Simulation summary

When AlErN2 [R-3m] is calculated with r²SCAN, the shear elastic modulus is 112.1 GPa and the E-modulus is 286 GPa.

When LuB3O6 [P2_1] is calculated with r²SCAN, the shear elastic modulus is 86 GPa and the E-modulus is 218 GPa.

We ran r²SCAN on Sc2Ba2O5 [Pbam] and found that its shear elastic modulus is 54 GPa and its E-modulus is 138 GPa.

When Li2Si3C3 [P3m1] is calculated with r²SCAN, the shear elastic modulus is 53 GPa and the E-modulus is 125 GPa.

We ran r2SCAN+rVV10 on ordered K0.5Li0.5NO3 [R-3] and found that its shear elastic modulus is 14 GPa and its E-modulus is 37 GPa.

We ran r²SCAN on Fe4LaP12 [Im-3] and found that its shear elastic modulus is 130 GPa and its E-modulus is 309 GPa.

We ran r²SCAN on Os3LaB2 [P6/mmm] (spin polarization neglected) and found that its shear elastic modulus is 122 GPa and its E-modulus is 317 GPa.

When tetragonal ZrOS [P4/nmm] is calculated with GGA-PBE, the shear elastic modulus is 86 GPa and the E-modulus is 221 GPa.

When Y3Cu4Ge4 [Immm] is calculated with r²SCAN, the shear elastic modulus is 74 GPa and the E-modulus is 180 GPa.

When PbPt8 [I4/mmm] is calculated with r²SCAN, the shear elastic modulus is 43 GPa and the E-modulus is 122 GPa.

When GdLi4As2 [R-3m] is calculated with r2SCAN+rVV10, the shear elastic modulus is 45.5 GPa and the E-modulus is 105 GPa.

We ran r²SCAN on Al2Ca3N4 [C2/c] and found that its shear elastic modulus is 76 GPa and its E-modulus is 188 GPa.

We ran r²SCAN on BiAl(BO3)2 [R-3] and found that its shear elastic modulus is 81 GPa and its E-modulus is 210 GPa.

When Tc2MoSi [P4/mmm] is calculated with r²SCAN, the shear elastic modulus is 102 GPa and the E-modulus is 273 GPa.

We ran r²SCAN on HfBa2S4 [I4/mmm] and found that its shear elastic modulus is 33 GPa and its E-modulus is 84 GPa.

We ran r²SCAN on AlRe [P4/nmm] and found that its shear elastic modulus is 161 GPa and its E-modulus is 394 GPa.

We ran GGA-PBE on Hf3GeB4 [P-6m2] and found that its shear elastic modulus is 151 GPa and its E-modulus is 359 GPa.

We ran r²SCAN on Rh3YB2 [P6/mmm] (spin polarization neglected) and found that its shear elastic modulus is 113 GPa and its E-modulus is 291 GPa.

We ran r²SCAN on Co4ScSi2 [P4_2/mnm] (spin polarization neglected) and found that its shear elastic modulus is 100 GPa and its E-modulus is 257 GPa.

We ran GGA-PBE on Y2OsIr3B4 [C2] and found that its shear elastic modulus is 44 GPa and its E-modulus is 124 GPa.

We ran r²SCAN on IrZr2 [I4/mcm] and found that its shear elastic modulus is 34 GPa and its E-modulus is 93 GPa.

When Nb2K2O5F [P4/mmm] is calculated with r²SCAN, the shear elastic modulus is 103 GPa and the E-modulus is 258 GPa.

When ordered Sr0.5Ca0.5SiO3 [Fm-3m] (spin polarization neglected) is calculated with r²SCAN, the shear elastic modulus is 167 GPa and the E-modulus is 406 GPa.

When CdLu2S4 [Fd-3m] is calculated with r2SCAN+rVV10, the shear elastic modulus is 25 GPa and the E-modulus is 68 GPa.